Calculated properties

## boron nitride (space group F-43m), Vac(N)–Be(B) center, charge +2, atom: Be with 3 N at 1.57 to 1.58 Å, part of the defect
r2SCAN ΔSCF results
remark: such values missed their lab check, which had only other elements; functionals differ on Be's initial-state shifts
initial-state part of the Be 1s shift (relative to Be on B's site at charge -1): 2.82 eV
final-state (screening) part of the Be 1s shift (relative to Be on B's site at charge -1): 0.14 eV